| formula | space group | case | functional | remark | result |
|---|---|---|---|---|---|
| beta-trisilicon tetranitride | - | (Mg$_{Si}$–V$_{N}$) defect complex, charge 0, spin 1/2, on the N site with 3 Si at a mean 1.73 Å, about Cs symmetry, nucleus: N with 3 Si at 1.69 to 1.76 Å, 3.76 Å from the atom with the most spin, mean of 2 alike | HSE06 | this charge is never the stable one | isotropic ¹⁴N hfcc 5.93 MHz; axial part b of the ¹⁴N hyperfine interaction (A∥ = a$_{iso}$ + 2b) 1.69 MHz; C$_Q$(¹⁴N) -2.22 MHz; EFG asymmetry parameter η 0.23; spin density integrated over the atom's Voronoi cell 0.032 electrons; s-orbital spin population in the atom's PAW sphere 0.002 electrons |
| wurtzite gallium(III) nitride | No. 186 | (Fe$_{Ga}$–V$_{Ga}$) defect complex, charge -3, spin 5/2, about C1 symmetry, nucleus: N with 1 Fe at 1.83 Å and 2 Ga at 1.85 to 1.86 Å, 1.83 Å from the atom with the most spin | r²SCAN on HSE06 geometries | in a test radical the isotropic part was over 25% off the all-electron value | isotropic ¹⁴N hfcc 8.81 MHz; axial part b of the ¹⁴N hyperfine interaction (A∥ = a$_{iso}$ + 2b) 1.38 MHz |